DFT results

r²SCAN+U+rVV10 run on Tl3Cd2MnCl9 in P-3m1 finished: formation energy = -1.33 eV atom⁻¹